First-principles data

- SnIrHf, slab model of the (110) surface, thickness ~9 Å, Co replacing the outermost Ir atoms: PBEsol E_vac − E_F 3.9 eV
- Au2MnMg in P4/mmm: PBEsol+DMFT largest paramagnetic-state d-shell local moment at long times 3.765 Bohr magnetons, largest instantaneous d-shell magnetic moment 3.854 Bohr magnetons
- 2H-WS2 in P63/mmc, neutral Ar interstitial, 24-atom cell, W-rich: AM05 (remark: doubtful: it includes the strain energy of another functional's geometry) formation energy E_f 3.2 eV
- Sn4InCu2Au (10-10) in P-3m1, 11.3 Å thick layer: PBEsol computed bandgap energy 0.0 eV
- YB4 in P4/mbm, Ta_{Y}, 1 in every 8 substituted: rev-vdW-DF2 (remark: doubtful: it includes the strain energy of another functional's geometry) substitution energy E_sub 3.8 eV
- Sc4IrCo2 in R-3m, neutral Ir-on-Sc antisite (11-fold site), 28-atom cell, from the pure elements: MACE-MPA-0 (machine-learned potential) formation energy E_f 0.3 eV
- Hf2CSn in R-3m, V_{Hf}^{0}, periodic cell with 28 atoms: HSEsol density of states within about 0.4 eV of the Fermi energy 0.269 states/eV per atom
- GaAl3Lu4C4 in Cm: PBEsol density of states within about 0.4 eV of the Fermi energy 0.133 states/eV per atom, isotropic shear modulus μ (Hill approximation) 92.10 GPa, aggregate Young's modulus Y (VRH) 217.7 GPa, frequency of the highest optical mode at Γ in the computed cell 677.2 cm^-1, mixing energy relative to LuAlC and LuGaC in the Cmcm structure -1.186 meV per atom, Hill-averaged Poisson ratio 0.182
- Bi2AsSe in R-3m: vdW-DF3-opt2 density of states within about 0.4 eV of the Fermi energy 0.526 states/eV per atom
- GaIn4As4Sb (100) in Imm2, 8.6 Å thick layer: GAM electron affinity χ 3.9 eV
- Ba4N2F in R-3m, As_{N}, 1 in every 8 substituted: r²SCAN+rVV10 (remark: doubtful: it includes the strain energy of another functional's geometry) substitution energy E_sub -0.1 eV
- Al6AgCa in P4/mmm, Al_{Ca}^{0}, periodic cell with 32 atoms: r²SCAN+rVV10 density of states within about 0.4 eV of the Fermi energy 0.254 states/eV per atom
- NbTi2Se6 in C2/m: MS-PBEl (remark: doubtful: it includes the strain energy of another functional's geometry) ΔE_f -1.0 eV/atom
- LiTl2TiCl6 in R-3, (10-10) surface, 6.0 Å film: HSE06 computed bandgap energy 2.7 eV
- AgLiC2 (11-20) in P-6m2, 7.5 Å thick layer: PBEsol computed smallest valence-to-conduction band gap at the same k-point 1.060 eV
- SnInSb in P3m1: LDA (remark: doubtful: it includes the strain energy of another functional's geometry) ΔE_f 0.0 eV/atom
- BiMnSe3 in P21/m, (010) surface, 3.6 Å film: PBEsol largest local magnetic moment (spin contribution) 3.432 Bohr magnetons
- GaAuMg2Se4 (100) in I-42m, 5.9 Å thick layer: r2SCAN E_surf 0.5 J/m^2
- C11b PdTi2, Ir_{Ti}, 1 in every 18 substituted: OFR2 density of states within about 0.4 eV of the Fermi energy 0.853 states/eV per atom
- AlCrMgO4 in Imma: rigid-ion Morse (force field) isotropic shear modulus μ (Hill approximation) 61.60 GPa, aggregate Young's modulus Y (VRH) 168.0 GPa, frequency of the highest optical mode at Γ in the computed cell 884.6 cm^-1, Hill-averaged Poisson ratio 0.364, v_L (polycrystal) 8.419 km/s, transverse sound velocity v_t of the polycrystalline aggregate 3.897 km/s
- Sn2SiTeSe2S in Cm: r2SCAN directional harmonic mean hole mass ⟨1/m_h*⟩⁻¹ 0.295 m₀
- Mg2GeO4 in P-3m1: PBEsol ΔE_f -2.3 eV/atom
- WRh2Cu in I4/mmm, (100) surface, 3.9 Å film: r2SCAN average distance from each atom to its closest neighbor 2.536 Å, slab thickness between the outermost nuclei 2.410 Å, minimum interatomic distance 2.515 Å
- WMnGa2O8 in Cmmm, Sn_{Ga}, 1 in every 8 substituted: PBEsol+DMFT largest paramagnetic-state d-shell local moment at long times 3.107 Bohr magnetons, largest instantaneous d-shell magnetic moment 3.290 Bohr magnetons
- TiZrO4 (110) in I4_1md, 7.1 Å thick layer: PBEsol E_surf 1.0 J/m^2
- PtTaS2Se2 in Cm, nanosheet, thickness 1 layer: BEEF-vdW energy of cleavage 0.2 J/m^2
- AgCsBr2, slab model of the (100) surface, thickness ~10 Å, Li replacing the outermost Ag atoms: vdW-DF3-opt1 computed bandgap energy 2.7 eV
- Ti5MoMn6 in Immm: HSE06 density of states within about 0.4 eV of the Fermi energy 0.800 states/eV per atom
- Rb2CoF4 in I4/mmm: BLYP net magnetic moment μ 0.4 μ_B/atom
- WRuO5 in Pmma, P_{O} (next to 2 Ru), 1 in every 20 substituted: HSEsol density of states within about 0.4 eV of the Fermi energy 0.142 states/eV per atom
- PtCaGe (001) in P2_1/c, 10.5 Å thick layer: PBEsol E_surf 1.4 J/m^2
- Al3Ni3PtCo in Pm, V_{Al}^{0} (site 1 of 3), periodic cell with 24 atoms: PBEsol density of states within about 0.4 eV of the Fermi energy 0.734 states/eV per atom